Computed values

* LuHf3C4 (Cmmm, orthorhombic), (010)-oriented surface: DFT (r2SCAN) surface energy 1.78 J/m2
* K3TeSe2Cl (Amm2, orthorhombic), (102)-oriented surface: r2SCAN+rVV10 (remark: may be polar) surface energy 0.32 J/m2
* BaLaNb2O3N3 (P1, triclinic), (10-1)-oriented surface: DFT (r2SCAN) surface energy 1.41 J/m2
* ZnIn4P4Te (R3m), (0001) surface: DFT (r2SCAN) surface energy 0.09 J/m2
* half-Heusler LiCaP (F-43m), (110) surface: DFT (r2SCAN) surface energy 0.74 J/m2
* CaLaFeO4 (Cmc21), (131) surface: r2SCAN+U surface energy 1.15 J/m2
* SrAu4Zn (P-6m2, hexagonal), (11-21)-oriented surface: DFT (r2SCAN) surface energy 0.77 J/m2
* CuAlSi2As4 (Pc, monoclinic), (010)-oriented surface: DFT (r2SCAN) surface energy 0.67 J/m2
* AgCd3 (P6_3/mmc, hexagonal), (10-10)-oriented surface: DFT (r2SCAN) surface energy 0.61 J/m2
* SrPt2Ge2 (I4/mmm, tetragonal), (001)-oriented surface: DFT (r2SCAN) surface energy 0.97 J/m2
* CaHgO2 (Cmcm), (111) surface: DFT (r2SCAN) (remark: may be polar) surface energy 0.88 J/m2
* Tl2NiTiO6 (P2_1/c, monoclinic), (001)-oriented surface: DFT (r2SCAN) surface energy 1.04 J/m2